Computed values

Calculations on Ge in place of Ga at the 180° domain wall on (10-10) in wurtzite GaN (the zigzag inversion boundary IDB*, charge +1, one defect per 99 Å² of wall) with r2SCAN+rVV10 yield a shortest bond of Ge (at its best place at the wall) of 1.86 Å, a Bader charge of Ge (at its best place at the wall) of 2.09 e, a shortest bond of Ge (in its preferred domain) of 1.88 Å and a Bader charge of Ge (in its preferred domain) of 2.07 e.